Calculated properties

## Ba2CaMoO6 (space group Fm-3m)
r²SCAN for the defects, against the other code's G0W0 band edges results
n-type Fermi-level limit below the G₀W₀ conduction band edge: -0.65 eV